DFT results

With DFT-PBEsol, we obtain for AsGa6P4Sb in P3m1, No. 156 a shear modulus (Hill average) of 41.59 GPa, a Young's modulus (Hill average) of 104.8 GPa, an elastic constant C11 of 129.8 GPa, an elastic constant C12 of 49.62 GPa, an elastic constant C13 of 34.09 GPa and an elastic constant C33 of 160.8 GPa.

With PET-OMAD-S (machine-learned potential), we obtain for AgCdCl3 in C2/m, No. 12 a shear modulus (Hill average) of 8.07 GPa, a Young's modulus (Hill average) of 21.87 GPa, a Poisson's ratio (Hill average) of 0.356, a longitudinal speed of sound in a polycrystal of 2.828 km/s, a transverse speed of sound in a polycrystal of 1.338 km/s and an elastic Debye temperature of 155.2 K.

Calculations on MnZnSe2 in P-4m2 with rVV10 (remark: not the ground state) yield a shear modulus (Hill average) of 14.67 GPa, a Young's modulus (Hill average) of 37.15 GPa, an elastic constant C11 of 64.51 GPa, an elastic constant C12 of 20.31 GPa, an elastic constant C13 of 19.14 GPa and an elastic constant C33 of 23.83 GPa.

With MACE-MPA-0 (machine-learned potential), we obtain for Al2Ca3Te6 in R3, No. 146 a shear modulus (Hill average) of 9.98 GPa, a Young's modulus (Hill average) of 24.90 GPa, an elastic constant C11 of 32.45 GPa, an elastic constant C12 of 15.82 GPa, an elastic constant C13 of 6.31 GPa and an elastic constant C33 of 28.55 GPa.

Calculations on RbKBaSnI6 in R3 with MACE-MPA-0 (machine-learned potential) yield a shear modulus (Hill average) of 4.34 GPa, a Young's modulus (Hill average) of 11.85 GPa, an elastic constant C11 of 21.49 GPa, an elastic constant C12 of 12.28 GPa, an elastic constant C13 of 12.47 GPa and an elastic constant C33 of 16.13 GPa.

With SevenNet-l3i5 (machine-learned potential), we obtain for IrKS2 in P-3m1, No. 164 a shear modulus (Hill average) of 25.50 GPa, a Young's modulus (Hill average) of 67.46 GPa, an elastic constant C11 of 110.9 GPa, an elastic constant C12 of 53.65 GPa, an elastic constant C13 of 31.02 GPa and an elastic constant C33 of 118.6 GPa.

Calculations on Mg2Hg2SeS3 in Pm with DFT-PBEsol yield a shear modulus (Hill average) of 16.11 GPa, a Young's modulus (Hill average) of 44.06 GPa, a highest zone-centre vibration of the computed cell of 344.6 cm⁻¹, an energy of mixing from MgHgSe2 and MgHgS2 in the Pmn21 structure of 14.82 meV/atom, a Poisson's ratio (Hill average) of 0.367 and a longitudinal speed of sound in a polycrystal of 3.832 km/s.

With SevenNet-0 (machine-learned potential), we obtain for Sc3C2 in R-3m a shear modulus (Hill average) of 35.90 GPa, a Young's modulus (Hill average) of 89.67 GPa, an elastic constant C11 of 192.1 GPa, an elastic constant C12 of 58.69 GPa, an elastic constant C13 of 22.92 GPa and an elastic constant C33 of 54.41 GPa.

With PET-OMAD-S (machine-learned potential), we obtain for stannite-type CZTSe a shear modulus (Hill average) of 24.07 GPa, a Young's modulus (Hill average) of 64.07 GPa, an elastic constant C11 of 82.06 GPa, an elastic constant C12 of 53.97 GPa, an elastic constant C13 of 53.69 GPa and an elastic constant C33 of 81.68 GPa.

Calculations on TaTi2W2 in I4/mmm, No. 139 with MACE-MPA-0 (machine-learned potential) yield a shear modulus (Hill average) of 46.22 GPa, a Young's modulus (Hill average) of 122.8 GPa, an elastic constant C11 of 249.0 GPa, an elastic constant C12 of 89.47 GPa, an elastic constant C13 of 77.66 GPa and an elastic constant C33 of 138.8 GPa.

Calculations on ordered Mg0.5Cd0.25Hg0.25S0.75Se0.25 in Pm, No. 6 with MACE-MPA-0 (machine-learned potential) yield a shear modulus (Hill average) of 15.22 GPa, a Young's modulus (Hill average) of 41.35 GPa, a Poisson's ratio (Hill average) of 0.359, a longitudinal speed of sound in a polycrystal of 4.003 km/s, a transverse speed of sound in a polycrystal of 1.879 km/s and an elastic Debye temperature of 213.0 K.

Calculations on Ca3O6Se in R-3, No. 148 with PET-OMat-S+D3(BJ) (machine-learned potential) yield a shear modulus (Hill average) of 57.74 GPa, a Young's modulus (Hill average) of 149.0 GPa, an elastic constant C11 of 221.2 GPa, an elastic constant C12 of 84.47 GPa, an elastic constant C13 of 61.81 GPa and an elastic constant C33 of 207.8 GPa.

Calculations on H3I3Se3TiZr2 in Cm, No. 8 with PET-OMAD-S+D3(BJ) (machine-learned potential) yield a shear modulus (Hill average) of 36.99 GPa, a Young's modulus (Hill average) of 90.38 GPa, a highest zone-centre vibration of the computed cell of 1170 cm⁻¹, an energy of mixing from ZrSeHI and TiSeHI in the R3m structure of 8.815 meV/atom and a Poisson's ratio (Hill average) of 0.222.

Calculations on GaH2K in Cmcm, No. 63 with DFT-PBEsol yield a shear modulus (Hill average) of 12.49 GPa, a Young's modulus (Hill average) of 31.25 GPa, a Poisson's ratio (Hill average) of 0.251, a longitudinal speed of sound in a polycrystal of 3.780 km/s and a transverse speed of sound in a polycrystal of 2.180 km/s.

Calculations on Ir2Mo5Nb in P-4m2, No. 115 with MACE-MPA-0 (machine-learned potential) yield a shear modulus (Hill average) of 81.66 GPa, a Young's modulus (Hill average) of 218.8 GPa, an elastic constant C11 of 405.9 GPa, an elastic constant C12 of 163.5 GPa, an elastic constant C13 of 144.4 GPa and an elastic constant C33 of 340.1 GPa.

With PET-OMAD-S (machine-learned potential), we obtain for PbPt4Si3Ti4 in I-42m, No. 121 a shear modulus (Hill average) of 68.69 GPa, a Young's modulus (Hill average) of 180.6 GPa, an elastic constant C11 of 228.6 GPa, an elastic constant C12 of 126.9 GPa, an elastic constant C13 of 129.2 GPa and an elastic constant C33 of 232.7 GPa.